{"formula": "aqueous Ge–O cleavage intermediate of Ge(OH)3-OGe(OH)3 (cluster model for GeO2) with F⁻ as the attacking species", "case": "3 further explicit waters, etchant at 1 mol/L, associative path; at this point: adduct", "xc": "B3LYP-D4/C-PCM", "Ge–O distance to the leaving group [Å]": 1.863, "interatomic distance between Ge and F in the new bond [Å]": 1.894, "angle between the newly bound group and the leaving group at the reaction center [°]": 179}
{"formula": "third transition state in the aqueous cleavage of the Ge-O bond of Ge(OH)3-OH by HF2⁻", "case": "3 further explicit waters, etchant at 1 mol/L, associative path; at this point: Ge-O breaks", "xc": "B3LYP-D4/C-PCM", "Ge–O distance to the leaving group [Å]": 2.768, "absolute value of the imaginary frequency [cm-1]": 92}
{"formula": "the first transition state in the aqueous cleavage of the Ge-O bond of Ge(OH)3-OSi(OH)3 (a cluster model of SiGe's oxide) by OH⁻", "case": "3 further explicit waters, etchant at 1 mol/L, associative path; at this point: Ge-O forms and H transfer", "xc": "B3LYP-D4/C-PCM", "Ge–O distance to the leaving group [Å]": 1.807, "absolute value of the imaginary frequency [cm-1]": 658, "bond-forming Ge–O distance [Å]": 2.072, "∠(forming bond, bond to LG) [°]": 87}
{"formula": "the first transition state in the aqueous cleavage of the Ge-O bond of GeH(GeH3)2-OH (a cluster model of germanium) by HF", "case": "3 further explicit waters, etchant at 1 mol/L, associative path; at this point: Ge-F forms and 4 H transfers", "xc": "B3LYP-D4/C-PCM", "Ge–O distance to the leaving group [Å]": 1.965, "absolute value of the imaginary frequency [cm-1]": 458, "bond-forming Ge–F distance [Å]": 2.236, "∠(forming bond, bond to LG) [°]": 170}
{"formula": "second transition state of attack by aqueous HF with H3O⁺ on the GeO2 model cluster Ge(OH)F2-OGe(OH)3 (Ge–O cleavage pathway)", "case": "3 further explicit waters, etchant at 1 mol/L, its parts already together, associative path; at this point: Ge-O forms", "xc": "B3LYP-D4/C-PCM", "Ge–O distance to the leaving group [Å]": 1.831, "absolute value of the imaginary frequency [cm-1]": 77, "bond-forming Ge–O distance [Å]": 3.156, "∠(forming bond, bond to LG) [°]": 70}
{"formula": "fourth transition state in the aqueous cleavage of the Ge-O bond of Ge(OH)3-OSiH3 (a cluster model of SiGe's oxide) by NH3", "case": "3 further explicit waters, etchant at 1 mol/L, associative path; at this point: Ge-O breaks", "xc": "B3LYP-D4/C-PCM", "Ge–O distance to the leaving group [Å]": 2.538, "absolute value of the imaginary frequency [cm-1]": 42}